DFT results

Q: What does harmonic transition-state theory on optB88-vdW//rev-vdW-DF2 give for SiCl2F* → SiCl2* + F* on the Si-terminated TaSi2(10-12) surface (remark: the same calculation in rev-vdW-DF2 missed its lab check on barriers; the saddle has no imaginary mode on a rigid slab; a lower minimum than the products' lies just after the saddle)?
A: The log10 of the site-normalized backward rate constant in s⁻¹ at unit coverages, 300 °C is 12.0.

Q: What does harmonic transition-state theory on rev-vdW-DF2 give for the reaction SiH3SiH2SiH2* → SiH2SiH2* + SiH3* on Si-terminated NbSi2(10-12) (remark: this method missed its lab check on barriers; an adsorbate has partly split)?
A: The log10 of the site-normalized backward rate constant in s⁻¹ at unit coverages, 300 °C is 3.6.

Task: estimate the harmonic transition-state theory on optB88-vdW//rev-vdW-DF2 result for the dissociation of Mo(HF)NF5* into MoNF5* and HF* on Mo/N-terminated β-Mo2N(001) (remark: the same calculation in rev-vdW-DF2 missed its lab check on barriers; no saddle, as the path falls straight to the products; a reactant or product has no intact minimum).
Answer: log10 of the site-normalized backward rate constant in s⁻¹ at unit coverages, 300 °C 7.8

Q: What does harmonic transition-state theory on RPBE//rev-vdW-DF2 give for the elementary step Co(CO)4* → Co(CO)3* + CO* on CoSi(100) with mixed Co/Si termination (remark: it probably has a faster way to split; no saddle was found on the path; a reactant or product has no intact minimum)?
A: The log10 of the site-normalized backward rate constant in s⁻¹ at unit coverages, 300 °C is -1.4.

Q: What does harmonic transition-state theory on r²SCAN+rVV10//rev-vdW-DF2 give for the formation of Ni(CO)3* and CO* from Ni(CO)4* on the Ni/Si-terminated (111) facet of NiSi already carrying 5.2 Si adatoms per nm² (slab area 1.16 × 10⁻¹⁴ cm² per cell) (remark: the same calculation in rev-vdW-DF2 missed its lab check on clean surfaces' barriers; the barrier may be far too high, as the top wasn't joined to the reactant; no saddle, as the path falls straight to the products)?
A: The log10 of the site-normalized backward rate constant in s⁻¹ at unit coverages, 300 °C is 0.9 and the log10 of the reaction probability per gas-surface collision at 300 °C is -1.4.

Task: estimate the harmonic transition-state theory on optB88-vdW//rev-vdW-DF2 result for Al(CH3)2* + RuF5* → Al(CH3)2F* + RuF4* on RuAl(100) (Al termination) (remark: the same calculation in rev-vdW-DF2 missed its lab check on barriers).
Answer: log10 of the site-normalized backward rate constant in s⁻¹ at unit coverages, 300 °C -12.1

Q: What does harmonic transition-state theory on r²SCAN+rVV10//rev-vdW-DF2 give for CH2NCH* → CH2NC* + H* on the Si-terminated NiSi2(111) surface (remark: the same calculation in rev-vdW-DF2 missed its lab check on barriers)?
A: The log10 of the site-normalized backward rate constant in s⁻¹ at unit coverages, 300 °C is 4.7.

Q: What does harmonic transition-state theory on RPBE//rev-vdW-DF2 give for H2 dissociation (H2* → 2 H*) on Rh(111) with 2.5 preadsorbed Cp ligands per nm² (slab area 1.57 × 10⁻¹⁴ cm² per cell)?
A: The log10 of the site-normalized backward rate constant in s⁻¹ at unit coverages, 300 °C is 7.9 and the log₁₀ of the reaction probability per gas-surface collision at 300 °C, without blocking by the layer is -2.7.

Q: What does harmonic transition-state theory on RPBE//rev-vdW-DF2 give for Ir(CH2CHCH2)(CO)3* + O* → Ir(CH2CHCH)(CO)3* + OH* on Ir(111)?
A: The log10 of the site-normalized backward rate constant in s⁻¹ at unit coverages, 300 °C is 0.6.

Q: What does harmonic transition-state theory on RPBE//rev-vdW-DF2 give for the reaction Cu(CF3C(O)CC(CF3)O)(vtms)* → Cu(vtms)* + CF3C(O)CC(CF3)O* on Cu(111) (vtms: vinyltrimethylsilane, SiC5H12) (remark: a lower minimum than the products' lies just after the saddle; no saddle was found on the path)?
A: The log10 of the site-normalized backward rate constant in s⁻¹ at unit coverages, 300 °C is 11.3.

Task: estimate the harmonic transition-state theory on optB88-vdW//rev-vdW-DF2 result for Al(CH3)3Cl* + TaCl4* → Al(CH3)2Cl* + Ta(CH3)Cl4* on Al3Ta(110) (Al termination) (remark: the same calculation in rev-vdW-DF2 missed its lab check on barriers).
Answer: log10 of the site-normalized backward rate constant in s⁻¹ at unit coverages, 300 °C 4.2

Q: What does harmonic transition-state theory on RPBE//rev-vdW-DF2 give for the reaction Ti(CH3)Cl2* → Ti(CH3)Cl* + Cl* on Si-terminated C54-TiSi2(111)?
A: The log10 of the site-normalized backward rate constant in s⁻¹ at unit coverages, 300 °C is 9.4.